DFT results

[HSE06] Cd1 Cu2 Se3 Si1 Te1 [Cm, #8], F atom occupying a Se lattice site, crystallographic site 4b, atomic coordinates (0.36, 0.28, 0.22): transition level above valence band (+1/0) = 1.36 eV, transition level below conduction band (+1/0) = 0.01 eV
[DD-RSH-CAM] spinel zinc gallium oxide, Ga self-interstitial: transition level above valence band (+3/+2) = 4.70 eV, transition level below conduction band (+3/+2) = 1.14 eV, transition level above valence band (+2/+1) = 4.97 eV, transition level below conduction band (+2/+1) = 0.88 eV
[r2SCAN with HSE06 band edges] calcium selenogallate [Fddd, #70], Ca antisite on the Ga site, site multiplicity 32, Wyckoff letter h, frac. coords 0.08 0.3 0.25 (remark: further charges may be stable): transition level above valence band (0/-1) = 0.72 eV, transition level below conduction band (0/-1) = 2.31 eV
[r2SCAN] Sr2PdIrO6 (strontium palladium iridium oxide) [C2/m, #12], (100) surface, outermost layer Sr, subsurface O, from the bulk band edges: electron affinity = 2.21 eV